Q: What does RS-DDH give for neutral interstitial Li in In2GaBP4 in Pm (32 atoms/cell)?
A: The maximum local spin moment is 0.215 Bohr magnetons.

Q: What does AM05 give for Ti4AlN3 MAX phase?
A: The computed HOMO-LUMO energy gap ΔE_HL is 0.000 eV.

Q: What does PBEsol give for RuPt4 in I4/m?
A: The near-Fermi-level density of states (DOS, window half-width ≈ 0.4 eV) is 1.330 states/eV per atom.

Q: What does PBEsol give for Re at the W position in WGe2 in I4/mmm (1 in every 9 substituted)?
A: The near-Fermi-level density of states (DOS, window half-width ≈ 0.4 eV) is 0.260 states/eV per atom.

Task: estimate the MACE-MPA-0 (machine-learned potential) result for the (100) surface of ScIn3AlN5 in Imm2 (5.1 Å film) (remark: doubtful: the cell's symmetry or starting geometry may have kept it from a lower structure).
Answer: E_surf 1.44 J/m²

Q: What does LDA give for BaCa3Mg4Bi8 in I4mm (remark: doubtful: it includes the strain energy of another functional's geometry)?
A: The enthalpy of mixing ΔH_mix from the P4/nmm end members BaMgBi2 and CaMgBi2 is 10.05 meV per atom.

Task: estimate the vdW-DF-C09 result for Ir at the Pd position (6-fold site) in Pd2TlSe3 in P-3m1 (1 in every 12 substituted) (remark: doubtful: it includes the strain energy of another functional's geometry).
Answer: ΔE_sub 0.56 eV

Q: What does PBEsol give for the (010) surface of PdNiGeSi in Pmc21 (5.9 Å film)?
A: The work function φ is 4.37 eV.

Task: estimate the HSE06 result for the (110) face of VMo in Fd-3m (17.2 Å thick film).
Answer: computed band-gap energy 0.00 eV

Task: estimate the HSE06 result for TaNbO5 in Pmc21 (remark: doubtful: it includes the strain energy of another functional's geometry).
Answer: enthalpy of mixing ΔH_mix from the Pbam end members Ta2O5 and Nb2O5 1.597 meV per atom

Task: estimate the r2SCAN+SOC result for a neutral Pd vacancy defect in RuPt6Pd in P4/mmm (32 atoms/cell).
Answer: near-Fermi-level density of states (DOS, window half-width ≈ 0.4 eV) 1.292 states/eV per atom

Q: What does PET-OMat-S (machine-learned potential) give for Sc3GeTe2 in C2/c?
A: The lowest Γ-point phonon frequency excluding acoustic modes (imaginary reported as negative) is 66.03 cm⁻¹.